Calculated properties

Au4Li (I4/mmm), lattice fixed to that of Au4Cu / r2SCAN+D4+SOC / DOS within ~0.2 eV of EF 0.305 states/eV per atom
TaTi3C2N2 (I4/mmm) / PBEsol / C33 660.7 GPa / C44 188.6 GPa / VRH Poisson's ratio 0.211 / longitudinal wave speed cL in a polycrystal 8.654 km s⁻¹ / transverse acoustic velocity vT in polycrystalline form 5.236 km s⁻¹ / Debye temperature (elastic) 802.6 K
Mo5Cu (P4/mmm) / r²SCAN / cell volume per atom 15.0 A^3/atom
LuRhPtAu (Pmmm), lattice fixed to that of ScRhPtAu / HSE06 / calculated bandgap energy 0.00 eV